DFT results

transition-state theory on RPBE with r2SCAN+rVV10's prefactor run on one Si adatom on a bare (010)-oriented NiSi surface (Pnma cell with its shortest axis along b) (remark: the same calculation in r2SCAN+rVV10 missed its lab check on barriers; the thin slab distorts; the surface is metastable, as it has a lower form) finished: rate per path of hopping in the second easiest direction (25 °C) = 2.3e-08 s⁻¹, rate per path of hopping in the second easiest direction (100 °C) = 0.00031 s⁻¹, rate per path of hopping in the second easiest direction (250 °C) = 16 s⁻¹, rate per path of hopping in the second easiest direction (400 °C) = 6400 s⁻¹
HSE06 ΔSCF on r2SCAN+rVV10 geometries run on hydroxylated monoclinic HfO₂(1̄11) surface (2.3 terminal OH/nm², 2.3 bridging OH/nm²), Hf atom (in C9H17HfN2O3; bonded to 2 N and 5 C, and to 2 O of the surface) of the adsorbed product of the step O-Hf(C5H5)(NMe2)2* + O3 → O-Hf(C5H5)(NMe2)(NMeCH2-OOOH)* (earlier: HfCp(NMe2)3 binds at O-H and loses NMe2 as HNMe2), 0.76 nm⁻² coverage (remark: not checked against measurements; the product may have lower forms; less sure for a transition metal in a compound) finished: core-level Hf 4f7/2 binding-energy shift (relative to Hf bonded to 3 N and 5 C in gaseous HfCp(NMe2)3) = 0.78 eV
r2SCAN+rVV10 run on amorphous Si₃N₄ with 4.3 NH₂ and 4.3 NH per 100 Å² of surface, reaction N-H* + Ru(tmm)(CO)3 → N-Ru(CO)3(tmm·H)* (Ru(tmm)(CO)3 = tricarbonyl(trimethylenemethane)ruthenium) at a full inhibitor layer of 1,2,4-triazole (bound by triazole + NH2* → C2H2N3* + NH3; 3.4 per nm²), less one molecule per cell,, slab cell with a surface area of 1.16 nm² (remark: one patch of a glass that a learned potential made; the slab has a lower form) finished: Bader charge of the reacting N atom at the transition state = -1.60 e, Bader charge of the reacting H atom at the transition state = 0.37 e, Bader charge of the reacting Ru atom at the transition state = 0.98 e, Bader charge of the reacting C atom at the transition state = -0.17 e
r2SCAN with a full core hole run on am-Ga₂O₃, O atom (neighbours Ga at 1.83 Å (which has 4 O), Ga at 1.99 Å (5 O), Ga at 2.09 Å (5 O), Ga at 2.09 Å (5 O)), undefected host, quenched structure no. 3, broadening width 1 eV, energies corrected to reproduce the experimental peak in ZnO (remark: such values missed their lab check; a learned potential made the glass) finished: onset of the O K-edge absorption (where the cross-section reaches 0.25 Mb) = 533.12 eV, centroid of the O K-edge absorption (over 528 to 548 eV) = 539.06 eV, peak energy of the O K-edge absorption (1st of 2 peaks) = 534.8 eV, peak energy of the O K-edge absorption (2nd of 2 peaks) = 538.1 eV
ωB97M-V/SMD//B3LYP-D4 run on the aqueous cleavage of the Si-N bond of Si(OH)3-NHSiH3 (a cluster model of silicon nitride) by F⁻ with NH4⁺, 3 further explicit waters, etchant at 1 mol/L, its parts already together, associative path (remark: this method missed its lab check) finished: electronic energy of the product complex relative to the separated reactants = -68.1 kJ/mol
PBEsol ΔSCF on r2SCAN+rVV10 geometries run on O(2×1)/Mo(110) with threefold-hollow adsorption at θ_O = 0.5, surface O atom (bonded to 3 Mo, and to W of the adsorbate; 0.1 Å above the adsorbate-free surface's top heavy atom; one of 2 alike) beside the adsorbed product of the step WF6 → WF5* + F*, 0.89 nm⁻² coverage (remark: its lab check passed, but had no case like this; the product may have lower forms) finished: core-level O 1s binding energy (from the Fermi level, calibrated to one measured line) = 531.27 eV
r2SCAN run on zinc-blende SiGe (F4̄3m), hydrogen–fluorine complex (Hᵢ–Fᵢ), ordered alloy, charge state 0 (remark: such values missed their lab check; one k-point can split like atoms by about 0.3 eV) finished: initial-state Ge 2p binding-energy shift from the perfect crystal (mean over 3 atoms 2.4 Å from the defect's centre) = -0.16 eV, initial-state Ge 2p binding-energy shift from the perfect crystal (one atom 3.3 Å from the defect's centre) = 0.24 eV, initial-state Ge 2p binding-energy shift from the perfect crystal (mean over 3 atoms 4.1 Å from the defect's centre) = -0.09 eV, initial-state Ge 2p binding-energy shift from the perfect crystal (mean over 3 atoms 5.7 Å from the defect's centre) = -0.16 eV
a collision-limit estimate on ωB97M(2)//PBE0-D3(BJ) run on the gas-phase reaction MoCp(CO)2(NO) → MoCp(CO)2 + NO (remark: not checked against measurements; a ground state's spin is unsure) finished: log10 of an upper bound on the high-pressure rate constant in s⁻¹ (200 °C) = -20.6, log10 of an upper bound on the high-pressure rate constant in s⁻¹ (300 °C) = -13.7, log10 of an upper bound on the high-pressure rate constant in s⁻¹ (400 °C) = -8.8
HSE06 on r2SCAN geometries run on amorphous InGaZnO₄ cooled from the melt at 270 K/ps, O atom (of a hydroxyl; neighbours In at 2.12 Å (which has 6 O), In at 2.30 Å (6 O), In at 2.41 Å (4 O); H at 1.022 Å; 1.02 Å from the defect) at interstitial H (charge -1; as a hydroxyl; nearest metals Zn at 2.6 Å, In at 2.7 Å, In at 2.7 Å, In at 2.7 Å and In at 2.9 Å) (remark: such values missed their lab check; a learned potential made the glass; it may ionize in a larger cell; metals trap two of the electrons, and in HSE06 such forms are almost never as stable as charge +1) finished: quadrupole coupling C_Q of ¹⁷O = -3.56 MHz, field-gradient asymmetry η = 0.45
PBEsol run on Cu on Rh(111)-supported pseudomorphic bilayer Ru (one adatom) (remark: the added element's arrangement is assumed) finished: distance to the nearest Ru atom (at its lowest site) = 2.49 Å, height above the clean surface's outermost atom (at its lowest site) = 1.94 Å, Bader charge (at its lowest site) = 0.06 e, magnitude of its Hirshfeld spin moment (at its lowest site) = 0.00 μB, energy in the hcp hollow less that in the fcc hollow = -0.032 eV
r2SCAN+rVV10//rev-vdW-DF2 run on CH3CH(C)OH adsorbed on Co(0001) (remark: the same calculation in rev-vdW-DF2 missed its lab check) finished: formation energy (against CH4(g), H2O(g) and H2(g)) = 3.26 eV
PBE0-D3(BJ)//ωB97X-D3(BJ) run on gaseous InMe3(SMe2), name: (dimethyl sulfide)trimethylindium (remark: not checked against measurements; the ion is at best metastable; a dipole-bound anion wouldn't show in this basis) finished: adiabatic electron affinity (the anion is in loosely held pieces) = -0.07 eV
ωB97M-V//ωB97X-D3(BJ) run on Ti(NH₂)⁻ + Cl dissociation channel of isolated TiCl(NH₂)⁻ (remark: not checked against measurements) finished: dissociation energy at 0 K = 5.24 eV
HSE06 run on Hf₀.₅Zr₀.₅O₂:Mg (Pca2₁, 9.38% cation-site substitution, 4.69% of O sites vacant for charge balance), unstressed, disorder represented by a single Zr₁₅Hf₁₄Mg₃O₆₁ quasirandom cell (remark: not checked against measurements) finished: Hill bulk modulus = 187 GPa, Hill shear modulus = 83 GPa
HSE06 run on F interstitial in amorphous In-Ga-Zn-O (In:Ga:Zn = 1:3:6), fluoride site at q = -1, F–Ga bond lengths 1.91 and 2.02 Å, Fermi level at the CBM, referenced to ½F₂ (remark: a learned potential made the glass; not checked against measurements; one site in one model) finished: formation energy (charge -1) = -3.40 eV
r2SCAN-D4//ωB97X-D3(BJ) run on the gas-phase dissociative electron attachment e⁻ + WOF4 → WOF3 + F⁻ (remark: not checked against measurements) finished: thermochemical threshold energy at 0 K = 2.46 eV
ωB97M-V//ωB97X-D3(BJ) run on gas-phase reaction CH3CH2OH + cyclo[CH2SiH2CH2SiH2] → CH3CH2OSiH2CH2SiH2CH3, second reactant: a molecular model of a carbosilane ring of two Si; surface modeled: a low-k organosilicate (remark: not checked against measurements) finished: reaction enthalpy at 298 K = -180.6 kJ/mol, Gibbs energy of reaction at 100 °C and 1 bar = -128.2 kJ/mol, Gibbs energy of reaction at 200 °C and 1 bar = -112.7 kJ/mol, Gibbs energy of reaction at 300 °C and 1 bar = -97.1 kJ/mol, Gibbs energy of reaction at 400 °C and 1 bar = -81.5 kJ/mol
rev-vdW-DF2//r2SCAN+rVV10 run on surface-fluorinated monoclinic ZrO₂(1̄11) (F coverage: 18.0 atoms/nm²), reaction Zr(TMEDA)* + 4 F* → Zr vacancy + ZrF4(TMEDA)(g) (TMEDA = tetramethylethylenediamine) at a top Zr atom (originally bonded to already come out onto the surface, 6.4 Å from its site, and has 6 F), surface: rebuilt, cell area: 1.33 nm² (remark: not checked against measurements; the surface has many rebuilt forms, and lower ones may exist; the surface is metastable, as it has a lower form) finished: desorption energy of the etch product = 2.42 eV
r2SCAN run on IrAl (Pm3̄m), Oᵢ migration, O surrounded by 2 Al and 1 Ir at the rate-determining saddle point for three-dimensional diffusion (remark: the real crystal is probably full of vacancies, unlike this ideal one) finished: vibrational energy ħω of O in the fixed host (lower of two modes across the path) = 58 meV, vibrational energy ħω of O in the fixed host (higher of two modes across the path) = 99 meV
ωB97M-V/SMD//B3LYP-D4 run on second transition state in the aqueous cleavage of the Si-O bond of Si(OSi(OH)3)2(OH)-OSi(OH)3 (a cluster model of SiO2) by F⁻, 3 further explicit waters, etchant at 1 mol/L, associative path; at this point: Si-O breaks finished: Si-O Wiberg bond order (bond to the leaving group) = 0.19, intrinsic atomic orbital charge on the central Si = 1.96 e, intrinsic atomic orbital charge on the leaving O = -1.06 e
PBEsol run on HfZrO₄ (HZO) (Pc), Cᵢ migration, an ordered alloy, path: the lowest for long-range travel along one line, charge -2 (remark: a rival form or path lies close; not checked against measurements) finished: lowest principal value of the saddle's elastic dipole less the ground state's orientation average (positive if it expands the crystal) = -12.3 eV, middle principal value of the saddle's elastic dipole less the ground state's orientation average (positive if it expands the crystal) = -4.5 eV, highest principal value of the saddle's elastic dipole less the ground state's orientation average (positive if it expands the crystal) = 6.9 eV
HSE06 on r2SCAN geometries run on amorphous oxide with a metal composition of In:Ga:Zn = 4:2:3, O atom (bonded to 2 In, 1 Ga and 1 Zn; to 2 In and 1 Ga without the defect; 3.83 Å from the defect) at interstitial H (charge +1; as a hydroxyl; nearest metals Zn at 2.3 Å, In at 2.4 Å, Ga at 2.5 Å, Zn at 2.7 Å and In at 3.0 Å) (remark: such values missed their lab check; a learned potential made the glass; includes a lasting rearrangement of the glass) finished: quadrupole coupling C_Q of ¹⁷O = -3.43 MHz
r2SCAN on r2SCAN+rVV10 geometries run on SiBCN (amorphous, 8 at% H, model formula Si₂₈B₂₄N₅₄C₈H₁₀), reaction Si-N + NH3 → Si-NH2 + H-N of one molecule with one Si-N bond, for cleavage of one 1.84 Å bond chosen for its low transition- and final-state energies, with attack on Si bound to 4 N and the leaving N bridging 3 Si at 108° and 129° to the cleaved bond (remark: the same calculation in r2SCAN+rVV10 missed its lab check on reaction energies; the glass is a bond-switching model; this glass's gap and easiest reactions may be those of defects) finished: reaction energy (from the free gas and the empty glass, negative if favourable) = -1.48 eV
r2SCAN run on amorphous oxide with a metal composition of In:Ga:Zn = 2:1:2, O atom (bonded to 1 In and 2 Ga; 3.77 Å from the defect) at interstitial H (charge -1; as H on metal; nearest metals Zn at 1.7 Å, Zn at 1.7 Å, In at 2.7 Å, In at 3.2 Å and Zn at 3.4 Å) (remark: not checked against measurements; a learned potential made the glass; usually not the lowest form at this charge; without the cell's charged background, about 0.2 eV higher per unit of positive charge; with the core hole its sign may differ) finished: initial-state O 1s binding-energy shift (relative to its element's mean in the defect-free film) = -0.50 eV, initial-state O 1s binding-energy shift (relative to the same atom without the defect) = -0.11 eV